Computed values

LAK + Boltzmann transport predicts that CsCl-type RhAl(110) surface with an annealed, randomly deposited Cl coverage of 4.0 nm⁻² (configurational average (2 samples), supercell area A = 100 Å²) (remark: the same calculation in r2SCAN missed its lab check on pure metals; a wider cell would probably scatter more) has a 1 - p (0 for a specular surface) of 0.353, a ⟨Δρ·d⟩ per surface, average over current directions, thick film of 10.33 μΩ cm nm, a (ρ − ρ_bulk)·d per surface of a thick film, current parallel to [001] of 11.93 μΩ cm nm and a (ρ − ρ_bulk)·d per surface of a thick film, current parallel to [1-10] of 8.88 μΩ cm nm.
r²SCAN+rVV10 gives polar orthorhombic (Pca21) Hf0.5Zr0.5O2 with Mg on 3.12% of the cation sites and compensating vacancies on 1.56% of the O sites ((001) film at +3% biaxial strain, one quasi-random Zr16Hf15MgO63 cell) a density of 7.666 g/cm^3 and an effective frequency of the polar phonons of 272 cm⁻¹.
rev-vdW-DF2 gives the loss of one H atom from adsorbed CH2CHCH(CH2)O to the Ir(111) surface, leaving CH2CH(O)CHCH* and H* a dTS(C-H), breaking bond of 1.53 angstrom, a transition-state imaginary-mode wavenumber with immobile slab atoms, sign dropped of 774 cm⁻¹, a q_Bader(ads) at the TS of -0.63 e and a ZPE correction to the forward barrier of -0.15 eV.
DFT (PBEsol) gives erbium-doped HfO2 in the polar Pca2_1 phase, Er on 6.25% of cation sites with compensating V_O on 1.56% of O sites (zero stress, single Hf30Er2O63 SQS, single domain, axis 1 ∥ long axis, axis 3 ∥ P (fluorite reference)) (remark: not checked against measurements) a piezoelectric tensor component d33 of -2.0 pm/V, a piezoelectric tensor component d31 of -2.1 pm/V, a piezoelectric tensor component d32 of -2.0 pm/V, a piezoelectric tensor component d15 of -2.3 pm/V, a piezoelectric tensor component d24 of 7.6 pm/V and a d33,f (clamped film, along c) of -3.32 pm/V.
r²SCAN+rVV10 gives a freestanding HfO2 membrane with (001) faces and 6 cation layers, derived from the monoclinic P21/c polymorph (zero adsorbate coverage) (remark: not checked against measurements) a distance between cation planes 1 and 2, counting inward from the surface (average of top and bottom faces) of 2.631 angstrom, a distance between cation planes 2 and 3, counting inward from the surface (average of top and bottom faces) of 2.623 angstrom and a distance between cation planes 3 and 4, counting inward from the surface (average of top and bottom faces) of 2.618 angstrom.
HSE06 on r²SCAN geometries predicts that an In atom (bonded to 5 O; 2.59 Å from the defect) at an O vacancy holding two H (charge +2; as one H on metal and a hydroxyl; the missing O was bonded to 3 In; nearest metals In at 2.0 Å, In at 2.3 Å, In at 2.6 Å, In at 2.9 Å and In at 3.3 Å) in amorphous In-Ga-Zn oxide (In:Ga:Zn = 5:1:6) (remark: such values missed their lab check, which had only other elements; a learned potential made the glass; the sign means little, as η is near 1) has a ¹¹⁵In nuclear quadrupole coupling constant (C_Q) of 163 MHz.
rev-vdW-DF2 gives the dissociation of adsorbed Ta(HF)NF2 to adsorbed TaNF2 and HF on N-terminated ε-TaN(10-11) (remark: freeing the products takes more than this barrier; a reactant or product has no intact minimum; further bonds break past the saddle) a dTS(Ta-F), breaking bond of 3.12 angstrom, a transition-state imaginary-mode wavenumber with immobile slab atoms, sign dropped of 53 cm⁻¹, a q_Bader(ads) at the TS of -0.58 e and a ZPE correction to the forward barrier of -0.02 eV.
r2SCAN meta-GGA gives F on O's site next to F on O's site in HfZrO4 in Pc (polar orthorhombic phase, Hf and Zr in alternate (001) planes, charge -2, on the O site with 2 Zr at 2.04 to 2.16 Å and 1 Hf at 2.13 Å and the O site with 2 Zr at 2.03 to 2.16 Å and 1 Hf at 2.13 Å) a Zr Bader charge (one atom, 1.9 Å from the defect center) of 1.66 e, a Hf Bader charge (one atom, 2.2 Å from the defect center) of 2.65 e, an O Bader charge (one atom, 2.3 Å from the defect center) of -1.31 e, an O Bader charge (one atom, 2.4 Å from the defect center) of -1.34 e, an O Bader charge (one atom, 2.7 Å from the defect center) of -1.36 e and a Zr Bader charge (one atom, 2.7 Å from the defect center) of 2.08 e.
B2GP-PLYP-D3(BJ)//ωB97X-D3(BJ) predicts that TaClBr⁻ formation by electron attachment to gas-phase TaClBr2 with loss of a neutral bromine atom (remark: not checked against measurements; a ground state's spin is unsure) has a thermochemical reaction threshold ΔE(0 K) of 2.55 eV.
HSE06 ΔSCF on r²SCAN geometries gives substitutional bismuth adjacent to interstitial nitrogen in Si (charge +2, atom: Bi with 4 Si at 2.64 to 2.77 Å, part of the defect) (remark: such values missed their lab check, which had only other elements; one k-point can split like atoms by about 0.3 eV; the frozen core may make Bi's shifts too large) a ΔEB(Bi 4f) relative to Bi_Si (q = +1) of 0.30 eV.
scalar-relativistic ωB97M-V predicts that the Mn + Zr system (two neutral atoms in free space) (spin-polarized (unrestricted), lowest state found) (remark: unlike r2SCAN's) has a twice the total spin projection (2S_z) at 0.3 Å of 1.
HSE06 hybrid DFT gives an antimony-for-lead substitution in ordered PbZr0.5Ti0.5O3 in R3m, #160 (3a site, CN = 9 (O), d_avg = 2.77 Å) (remark: the host's gap is unsure; this method missed its lab check) a (3+/+) charge transition level above the VBM of 0.67 eV, a (3+/+) charge transition level below the CBM of 3.26 eV, a (+/0) charge transition level above the VBM of 3.30 eV and a (+/0) charge transition level below the CBM of 0.63 eV.
PBEsol ΔSCF on r²SCAN+rVV10 geometries gives an O atom (bonded to C and Nb; one of 5 alike) of intact adsorbed Nb(OEt)5 on silanol-terminated SiO2 (α-cristobalite, (101) face) with 4.9 single ≡Si–OH sites per nm² (adsorption density 0.61 nm⁻²) (remark: its lab check passed, but had no case like this) an O 1s binding energy (referenced to the vacuum level of the adsorbate-free surface, calibrated to one measured line) of 536.36 eV and an oxygen 1s core-electron binding energy shift (ΔCEBE) from the same level in the substrate of -1.58 eV.
rev-vdW-DF2 predicts that MoF adsorbed on Mo(110) (remark: this method missed its lab check) has a reaction energy of formation from solid molybdenum, gaseous HF and gaseous H2 of -0.33 eV.
r2SCAN meta-GGA predicts that MgAu2Ga in P63/mmc (remark: not checked against measurements) has a λ of 0.309, a transport electron-phonon coupling constant λtr along a of 0.315, a transport electron-phonon coupling constant λtr along c of 0.310 and an ω_log of 10.4 meV.
B2GP-PLYP-D3(BJ)//ωB97X-D3(BJ) gives the gas-phase dissociative electron attachment e⁻ + SiH(SH) → SiH⁻ + SH (remark: not checked against measurements) a thermochemical reaction threshold ΔE(0 K) of 2.61 eV.